Computed values

c-In2O3, defect pair of a H interstitial and O-site N (H_i–N_O), overall spin moment 1 μB when the defect charge is +3, 0 μB when it is +2, metastable arrangement when it is +3; HISS (remark: it has rearranged away from the named sites; one charge is never the lowest (negative U); the pair isn't bound at some charges; the host also self-traps holes; such values missed their lab check); vertical photoionization energy (hole release from charge +3): 2.61 eV
HfO4Zr [Pc], Hf-site Ge (Ge_Hf), spin-polarized, total moment 0 μB at charge state 0 and 1 μB at charge state -1; r²SCAN (remark: one charge is never the lowest (negative U); such energies were too low in their lab check); vertical photoionization energy (electron release from charge -1): 2.76 eV
rutile O2Ti, Ti-site Cr (Cr_Ti), spin-polarized, total moment 0 μB at charge state +2 and 1 μB at charge state +1; HISS (remark: a lower electronic state was found; depends on the cell's size; the host also self-traps holes; such values missed their lab check); vertical photoionization energy (hole release from charge +2): 1.66 eV
monoclinic HfO2, defect pair of Hf-site Si and Hf-site Si (Si_Hf–Si_Hf), spin-polarized, total moment 1 μB at charge state +1 and 0 μB at charge state 0; HSE (remark: the host also self-traps holes; such energies were too low in their lab check); vertical photoionization energy (hole release from charge +1): 2.72 eV
cubic O3Y2, Y-site Sb (Sb_Y), Y site with 6 O ligands, mean bond length 2.28 Å, net spin moment 0 μB when the charge is 0 and 1 μB when it is -1, metastable geometry at charge -1; HSE (remark: one charge is never the lowest (negative U); such energies were too low in their lab check); vertical photoionization energy (electron release from charge -1): 2.63 eV
alpha-Al2O3 [R-3c], Al-site As (As_Al), spin-polarized, total moment 0 μB at charge state -2 and 1 μB at charge state -3; DD-r²SCAN (remark: one charge is never the lowest (negative U); such values missed their lab check); vertical photoionization energy (electron release from charge -3): 3.65 eV; vertical emission energy if radiative (hole capture at charge -3): 6.49 eV
diamond cubic Si [Fd-3m], Zn on Si's site next to interstitial O, net spin 0 μB at charge 0 and 1 μB at charge -1, in a metastable form at charge 0; r²SCAN (remark: such energies were too low in their lab check); vertical photoionization energy (electron release from charge -1): 0.55 eV; vertical emission energy if radiative (hole capture at charge -1): 0.22 eV; vertical photoionization energy (hole release from charge 0): 0.73 eV
beta-N4Si3, defect pair of Si-site Ge and Si-site C (Ge_Si–C_Si), overall spin moment 0 μB when the defect charge is 0, 1 μB when it is -1, metastable arrangement when it is 0; HSE (remark: such energies were too low in their lab check); vertical photoionization energy (electron release from charge -1): 3.19 eV; vertical emission energy if radiative (hole capture at charge -1): 2.58 eV
beta-Ga2O3 [C2/m], Au on Ga's site, on the Ga site with 6 O neighbours at a mean 2.00 Å, net spin 1 μB at charge -1 and 0 μB at charge -2; DD-r²SCAN (remark: it has rearranged away from the named sites; such values missed their lab check); vertical photoionization energy (electron release from charge -2): 2.95 eV